LAK on r²SCAN geometries gives an In atom (neighbours O at 2.06 and 2.10 Å; H at 2.04 Å; nearest metal Zn at 3.03 Å; 2.04 Å from the defect) with the most spin in its sphere at an O vacancy holding one H (charge 0; as H on metal; the missing O was bonded to 1 In, 1 Ga and 1 Zn; nearest metals Ga at 1.7 Å, Zn at 1.9 Å, In at 2.5 Å, In at 3.7 Å and In at 3.9 Å) in amorphous In-Ga-Zn-O (In:Ga:Zn = 2:1:1) (remark: a learned potential made the glass; it may ionize in a larger cell; this form is never the stable one in HSE06) a s contribution to the local spin moment in the PAW sphere of 0.235 electrons, a p-orbital spin population in the atom's PAW sphere of 0.090 electrons and an on-site d spin population (PAW sphere) of -0.009 electrons.
r²SCAN gives an H atom (neighbours Ga at 1.62 Å (which has 2 O), In at 2.06 Å (5 O); nearest O at 2.36 and 2.48 Å) at an O vacancy with one H 2.8 Å away (charge 0; as H on metal; the missing O was bonded to 2 In and 1 Ga; the metals nearest to the vacant site are Ga at 1.8 Å, Ga at 2.3 Å, In at 2.4 Å, Zn at 2.5 Å and In at 2.9 Å) in amorphous In-Ga-Zn-O (In:Ga:Zn = 4:2:3) (remark: a learned potential made the glass; it may ionize in a larger cell; this form is never the stable one in HSE06) a s contribution to the local spin moment in the PAW sphere of 0.041 electrons.
LAK on r²SCAN geometries predicts that an In atom (neighbours O at 2.14, 2.14, 2.17, 2.22, 2.24 and 2.32 Å; nearest metal Zn at 3.09 Å; 4.32 Å from the defect) at an O vacancy holding one H (charge 0; as H on metal; the missing O was bonded to 3 In; nearest metals In at 2.3 Å, In at 2.3 Å, In at 3.0 Å, Zn at 3.2 Å and Ga at 3.2 Å) in amorphous InGaZnO4 of low density (4.75 g/cm³) (remark: a learned potential made the glass; this form is never the stable one in HSE06) has a s contribution to the local spin moment in the PAW sphere of 0.001 electrons, a p-orbital spin population in the atom's PAW sphere of 0.000 electrons and an on-site d spin population (PAW sphere) of 0.000 electrons.
HSE06 on r²SCAN geometries predicts that a Ga atom (neighbours O at 1.87, 1.88 and 1.93 Å; nearest metal Zn at 2.83 Å; 1.86 Å from the defect) with the most spin in its sphere at an O vacancy (charge +1; the missing O was bonded to 2 Ga and 1 Zn; nearest metals Ga at 1.9 Å, Zn at 2.2 Å, Ga at 2.7 Å, Ga at 3.1 Å and Ga at 3.3 Å) in amorphous Ga-Zn oxide (Ga:Zn = 2:1) (remark: a learned potential made the glass; this form is never the stable one in HSE06) has a s contribution to the local spin moment in the PAW sphere of 0.154 electrons, a p-orbital spin population in the atom's PAW sphere of 0.110 electrons and an on-site d spin population (PAW sphere) of 0.006 electrons.